a zinc-blende BN(110)/InSbS$_{3}$(001) junction was studied in r²SCAN+rVV10 with HSE06 band edges, where its VBO (BN relative to InSbS$_{3}$) equals -0.664 eV and its CBO (BN relative to InSbS$_{3}$) equals 2.98 eV.
a SrZnF$_{4}$(001)/trigonal Si$_{3}$N$_{4}$(10$\bar{1}$0) junction was studied in r²SCAN+rVV10 with HSE06 band edges, where its VBO (SrZnF$_{4}$ relative to Si$_{3}$N$_{4}$) equals -3.27 eV and its CBO (SrZnF$_{4}$ relative to Si$_{3}$N$_{4}$) equals -1.76 eV.